Computed values

compound	space group	system	functional	remark	result
Mg2CuGaS4	I-42m, No. 121	selenium at the sulfur position, 1/16 substitution	LDA	doubtful: it includes the strain energy of another functional's geometry	substitution energy E_sub 0.58 eV
In3GaAl3P7	Cm	neutral In vacancy (site 1 of 3), 42-atom cell	GAM	-	maximum local spin moment 0.356 Bohr magnetons
Rb2HfClBr5	I4mm	Se substituting for Br (5-fold site), 1 in 20	HSE06	-	length of lattice vector a 7.817 Å; unit cell dimension c 10.57 Å; average distance from the dopant site to its nearest neighbor 2.605 Å; change in cell volume per atom 1.712 %
MgCdHgS3	Cm, No. 8	neutral mercury vacancy (site 2 of 2), 24-atom simulation cell	HISS	-	calculated largest energy gap near the Fermi level 1.332 eV; calculated gap between the highest occupied and lowest unoccupied levels 0.193 eV; total spin moment per cell 2 Bohr magnetons; maximum local spin moment 0.498 Bohr magnetons